First-principles data

| compound | system | theory | remark | result |
|---|---|---|---|---|
| 4H-silicon carbide | Be_Si-S_C, 4H stacking, q = 0, on lattice sites C (4 × Si, d = 1.89 Å) and Si (4 × C, d = 1.89–1.90 Å) | DFT (r2SCAN) | - | average Bader charge of 3 C atoms 2.3 Å from the defect center -2.75 e; average Bader charge of 2 Si atoms 2.7 Å from the defect center 2.71 e; Si Bader charge (one atom, 2.8 Å from the defect center) 2.73 e; average Bader charge of 4 Si atoms 3.1 Å from the defect center 2.74 e; average Bader charge of 2 Si atoms 3.5 Å from the defect center 2.74 e; average Bader charge of 2 Si atoms 3.7 Å from the defect center 2.73 e |
| F-terminated m-HfO2(-111) (18.3 F nm⁻²) | C atom (bonded to 3 H and C; C-C 1.52 Å) of intact adsorbed Hf(NEtMe)4, 0.76 nm⁻² coverage | r2SCAN on r2SCAN+rVV10 geometries | the surface is metastable, as it has a lower form; a bond of the surface opens | Bader atomic charge q(C) in the electronic ground state 0.00 e; Bader charge on core-ionised C, counting the hole's positive charge -1.13 e; adsorbate Bader electron gain in the core-hole state (overstates charge transfer) 0.08 |
| clean Si(100)-p(2×2) with buckled dimers | C atom (in C5H5; bonded to H and 2 C; C-C 1.42 Å) of the adsorbed product of the step MgCp2 → Mg(C5H5)* + C5H5*, 0.85 nm⁻² coverage | r2SCAN on r2SCAN+rVV10 geometries | the product may have lower forms | Bader atomic charge q(C) in the electronic ground state -0.04 e |
| bare Cu(111) | C atom (bonded to 3 H and C; 2.8 Å above the adsorbate-free surface's top heavy atom) of intact adsorbed dicobalt hexacarbonyl tert-butylacetylene, coverage 0.67 per nm² | r2SCAN on r2SCAN+rVV10 geometries | partly dissociated, with a bond stretched by over 18% | Bader atomic charge q(C) in the electronic ground state 0.00 e; Bader charge on core-ionised C, counting the hole's positive charge -1.09 e; adsorbate Bader electron gain in the core-hole state (overstates charge transfer) 0.58 |
| clean Rh(111) surface | C atom (in a molecule with no bond to the surface; bonded to 3 H and C; one of 3 alike) of intact adsorbed GaEt3, 1.01 nm⁻² coverage | r2SCAN on r2SCAN+rVV10 geometries | at best metastable, as a reacted form is lower; a charge-transfer final state, so the main line may lie higher | Bader charge on core-ionised C, counting the hole's positive charge -1.08 e; adsorbate Bader electron gain in the core-hole state (overstates charge transfer) 0.41 |
| Ru(0001), with a full layer of H in fcc hollows | C atom (in C16H41HfN4, which has no bond to the surface; bonded to 3 H and C; one of 8 alike) of reacted Hf(NEt2)4 (turned into C16H41HfN4 (with H from the slab, with no bond to the surface)), coverage 0.63 per nm² | r2SCAN on r2SCAN+rVV10 geometries | other products may be lower | Bader atomic charge q(C) in the electronic ground state 0.01 e; range (max − min) of C 1s shifts over like atoms in the initial-state approximation 0.69 eV |
| hydroxylated α-cristobalite SiO2(101) (single silanols, 4.9 OH/nm²) | C atom (in C3MnO3; bonded to O and Mn; one of 3 alike) of the adsorbed product of the step O-H* + Mn(MeCp)(CO)3 → O-Mn(CO)3* + MeCpH, 0.61 nm⁻² coverage | r2SCAN on r2SCAN+rVV10 geometries | the product may have lower forms | Bader atomic charge q(C) in the electronic ground state 0.93 e; range (max − min) of C 1s shifts over like atoms in the initial-state approximation 0.12 eV |
| α-Al2O3 (0001) (hydroxylated, bridging OH: 15.3 nm⁻²) | C atom (in C7H11NZr; bonded to 3 H and N; one of 2 alike) of the adsorbed product of the step O-H* + O-Zr(C5H5)(NMe2)2* → (O)2Zr(C5H5)(NMe2)* + HNMe2 (earlier: ZrCp(NMe2)3 binds at O-H and loses NMe2 as HNMe2), 0.73 nm⁻² coverage | r2SCAN on r2SCAN+rVV10 geometries | the product may have lower forms | Bader atomic charge q(C) in the electronic ground state 0.35 e; Bader charge on core-ionised C, counting the hole's positive charge -0.75 e; adsorbate Bader electron gain in the core-hole state (overstates charge transfer) 0.14; range (max − min) of C 1s shifts over like atoms in the initial-state approximation 0.24 eV |
| hydroxylated anatase TiO2(001) slab with 4.7 terminally bound OH per nm² of surface | C atom (bonded to H and 2 N; C-N 1.33 to 1.34 Å) of intact adsorbed 1,2,4-triazole, 0.78 nm⁻² coverage | r2SCAN on r2SCAN+rVV10 geometries | the real surface's full reconstruction is left out | Bader atomic charge q(C) in the electronic ground state 1.08 e; Bader charge on core-ionised C, counting the hole's positive charge -0.22 e; adsorbate Bader electron gain in the core-hole state (overstates charge transfer) 0.15 |
| buckled-dimer Si0.5Ge0.5(100)p(2×2) surface without adsorbates | C atom (bonded to 2 C and N) of intact adsorbed aniline, 0.82 nm⁻² coverage | r2SCAN on r2SCAN+rVV10 geometries | one random arrangement of the alloy | Bader atomic charge q(C) in the electronic ground state 0.10 e |
| bare β-Si3N4(0001) | C atom (bonded to 4 F) of intact adsorbed CF4, coverage 0.67 per nm² | r2SCAN on r2SCAN+rVV10 geometries | the surface is metastable, as it has a lower form; at best metastable, as a reacted form is lower | Bader atomic charge q(C) in the electronic ground state 2.61 e |
| clean m-ZrO2(-111) | C atom (bonded to H and 2 C, and to Zr of the surface; one of 3 alike) of intact adsorbed MgCp2, 0.75 nm⁻² coverage | r2SCAN on r2SCAN+rVV10 geometries | partly dissociated, with a bond stretched by over 18% | Bader atomic charge q(C) in the electronic ground state -0.23 e; Bader charge on core-ionised C, counting the hole's positive charge -1.31 e; adsorbate Bader electron gain in the core-hole state (overstates charge transfer) 0.21; range (max − min) of C 1s shifts over like atoms in the initial-state approximation 0.24 eV |